Computed values

[r²SCAN] chalcopyrite copper gallium diselenide (remark: without LO-TO splitting): highest optical phonon frequency at Γ = 248 cm-1; vs lab value: highest zone-centre phonon = 273 cm⁻¹ (chalcopyrite, single crystal, E mode, Raman)
[GGA-PBEsol] LaPtSn2Si (I4mm, no. 107) (remark: without LO-TO splitting): highest optical phonon frequency at Γ = 380 cm-1